{"formula": "clean amorphous HfO2 surface", "case": "surface Hf atom (bonded to 5 O; 1.9 Å below the surface's top heavy atom; one of 3 alike)", "xc": "PBEsol ΔSCF on r²SCAN+rVV10 geometries", "remark": "its lab check passed, but had no case like this; one small patch, and a learned potential made the glass; its calibration, in a metal, may not carry over; less sure for a transition metal in a compound", "Hf 4f7/2 core-electron binding energy (CEBE) relative to vacuum after calibration to a single measured line [eV]": 21.62}
{"formula": "ligand-exchange intermediate for RhCl3(g) + Al(C2H5)3(g) → Rh(C2H5)Cl2(g) + Al(C2H5)2Cl(g)", "case": "singlet state, after bond formation but before bond cleavage", "xc": "PW6B95-D3(BJ)//ωB97X-D3(BJ)", "remark": "not checked against measurements; a ground state's spin is unsure", "enthalpy relative to the separated reactants at 298 K [kJ/mol]": -312.1}
{"formula": "amorphous In-Ga oxide (In:Ga = 1:5)", "case": "Ga atom (bonded to 4 O; 2.68 Å from the defect) at interstitial H (charge +1; as a hydroxyl; nearest metals Ga at 2.3 Å, Ga at 2.6 Å, Ga at 2.6 Å, Ga at 2.7 Å and Ga at 2.9 Å)", "xc": "r2SCAN meta-GGA", "remark": "not checked against measurements; a learned potential made the glass; without the cell's charged background, about 0.2 eV higher per unit of positive charge; with the core hole its sign may differ", "initial-state chemical shift of the Ga 1s binding energy from its mean in the defect-free film [eV]": 0.06, "initial-state Ga 1s core-level shift (CLS) from the same atom's binding energy in the pristine structure [eV]": 0.13}
{"formula": "clean (111) surface of copper", "case": "reaction Ru(tmm)(CO)3 → Ru(tmm)(CO)2* + CO* (Ru(tmm)(CO)3 = tricarbonyl(trimethylenemethane)ruthenium) at a full inhibitor layer of CF3COOH (bound by CF3COOH → C2O2F3* + ½ H2; 6.1 per nm²), less one molecule per cell,, simulation cell cross-section 1.48 nm²", "xc": "r²SCAN+rVV10", "remark": "a surface atom is drawn up, over an unknown barrier; an unconfirmed saddle; the inhibitors move aside, over an unknown barrier", "q_Bader of the reacting Cu atom at the transition state [e]": 0.79, "q_Bader of the reacting Ru atom at the transition state [e]": 0.77, "q_Bader of the reacting C atom at the transition state [e]": 1.00}
{"formula": "the reaction CHOH* → COH* + H* on Al/Ir-terminated IrAl(110)", "xc": "optB88-vdW//rev-vdW-DF2", "remark": "the same calculation in rev-vdW-DF2 missed its lab check", "intrinsic activation energy of the surface step, from the adsorbed reactant [eV]": 1.09}
{"formula": "amorphous WO3 with an OH density of 4.1 nm⁻², as a model of native W oxide", "case": "reaction [C2H3O2]* + HfCl4 → Cl* + [C2H3O2]HfCl3 at a full inhibitor layer of acetic acid (bound by AcOH + OH* → C2H3O2* + H2O; 3.4 per nm²), less one molecule per cell,, 10 Pa gas pressure, 1.46 nm² cell", "xc": "transition-state theory on r²SCAN+rVV10", "remark": "not checked against measurements; a structure isn't fully relaxed; from a constrained structure, not a true saddle; in the adsorbed product the ligand only bridges to the surface; one patch of a glass that a learned potential made; with estimated vibrations", "log10 of the net rate per site in s⁻¹ at 150 °C, ignoring competing reactions": -2.1, "log10 of the net rate per site in s⁻¹ at 250 °C, ignoring competing reactions": 0.8, "log10 of the net rate per site in s⁻¹ at 350 °C, ignoring competing reactions": 1.4}
{"formula": "gas-phase dissociation NMe3 → CH2NMe2 + H", "case": "parent molecule: trimethylamine", "xc": "r²SCAN-D4//ωB97X-D3(BJ)", "remark": "not checked against measurements", "bond dissociation energy at 0 K [eV]": 3.69}
{"formula": "gaseous In(nacnac)", "case": "nacnac: N,N'-dimethyl-2,4-pentanediiminato", "xc": "PBE0-D3(BJ)", "μ [D]": 2.07, "E(HOMO) [eV]": -5.49, "theoretical E_LUMO − E_HOMO [eV]": 4.69, "zero-point vibrational energy (ZPVE) [kJ/mol]": 507.1, "S° at T = 298 K [J/(mol K)]": 450, "harmonic wavenumber of the most intense infrared absorption [cm^-1]": 1621}